{"formula": "ordered Ge0.1Sn0.9", "sg": "R3m", "case": "biaxial ε∥ = +3%, (0001) plane", "xc": "PBEsol", "frequency of the lowest Γ-point optical mode (negative values denote imaginary frequencies) [cm^-1]": 25.01}
{"formula": "WNbMo4", "sg": "P-3m1", "xc": "r²SCAN", "frequency of the lowest Γ-point optical mode (negative values denote imaginary frequencies) [cm^-1]": 167.7}
{"formula": "Na2HgSnSSe3", "sg": "Cm", "xc": "PBEsol", "frequency of the lowest Γ-point optical mode (negative values denote imaginary frequencies) [cm^-1]": 28.63}
{"formula": "Hf4TaW3Si4", "sg": "I-42m", "case": "-2.25% (001) biaxial strain, out-of-plane dimension fixed", "xc": "MACE-MPA-0 (machine-learned potential)", "frequency of the lowest Γ-point optical mode (negative values denote imaginary frequencies) [cm^-1]": -71.64}
{"formula": "PSeBr", "sg": "R3m", "xc": "r2SCAN+D3(BJ)", "frequency of the lowest Γ-point optical mode (negative values denote imaginary frequencies) [cm^-1]": 87.97}
{"formula": "Be2CdZn2S5", "sg": "R3m", "case": "+3% biaxial strain in the (11-20) plane, other dimensions held", "xc": "HSE06", "frequency of the lowest Γ-point optical mode (negative values denote imaginary frequencies) [cm^-1]": 45.95}
{"formula": "ZnO", "case": "biaxial ε∥ = -2.4%, (10-10) plane", "xc": "rigid-ion Morse (force field)", "frequency of the lowest Γ-point optical mode (negative values denote imaginary frequencies) [cm^-1]": 110.3}
{"formula": "Ge", "sg": "P21/m", "xc": "PBEsol", "frequency of the lowest Γ-point optical mode (negative values denote imaginary frequencies) [cm^-1]": 42.67, "mean phonon thermal conductivity κph at a temperature of 300 K [W/mK]": 16.48, "orientation-averaged phonon thermal conductivity at 300 K for isotopically pure material [W/mK]": 17.49, "measured": "Ge (diamond, Fd-3m): thermal conductivity = 58.6 W/(m K)"}
{"formula": "MoPt5", "sg": "Cmmm", "xc": "PBEsol", "frequency of the lowest Γ-point optical mode (negative values denote imaginary frequencies) [cm^-1]": 95.72}
{"formula": "ScIrRhGa", "sg": "F-43m", "xc": "r²SCAN", "frequency of the lowest Γ-point optical mode (negative values denote imaginary frequencies) [cm^-1]": 162.5}
{"formula": "ordered Ga0.2Al0.8P0.2As0.8", "sg": "Imm2", "xc": "GFN1-xTB (tight binding)", "frequency of the lowest Γ-point optical mode (negative values denote imaginary frequencies) [cm^-1]": 56.92}
{"formula": "AsSeF", "sg": "P21/m", "xc": "r2SCAN+D3(BJ)", "frequency of the lowest Γ-point optical mode (negative values denote imaginary frequencies) [cm^-1]": 53.47}